{"compound": "an isolated pair of neutral Cu and In atoms", "system": "lowest electronic state found, spin-unrestricted", "method": "scalar-relativistic r²SCAN", "difference between the numbers of majority- and minority-spin electrons at 0.3 Å": 0.00, "difference between the numbers of majority- and minority-spin electrons at 0.35 Å": 0.00, "difference between the numbers of majority- and minority-spin electrons at 0.4 Å": 0.00, "difference between the numbers of majority- and minority-spin electrons at 0.45 Å": 2, "difference between the numbers of majority- and minority-spin electrons at 0.5 Å": 2, "difference between the numbers of majority- and minority-spin electrons at 0.6 Å": 2}
{"compound": "B-tantalum pentoxide", "space_group": "C2/c", "system": "Br on the O site (Br_O), on the 4e site with 2 Ta neighbours at a mean 1.91 Å", "method": "DD-RSH-CAM", "remark": "a further charge may be stable; this method missed its lab check", "highest stable charge state [e]": 3, "lowest stable defect charge state [e]": 0.00}
{"compound": "gas-phase dissociative electron attachment e⁻ + WF5(OtBu) → WF4(OtBu) + F⁻", "method": "r²SCAN-D4//ωB97X-D3(BJ)", "remark": "not checked against measurements", "thermodynamic energy threshold E_thr at 0 K [eV]": 2.17}
{"compound": "formation of Ru(C2H5)(C6H6)I from Ru(C6H6) and CH3CH2I by gas-phase oxidative addition", "method": "ωB97X-V", "Hirshfeld partial charge on the Ru atom of the first reactant [e]": 0.20}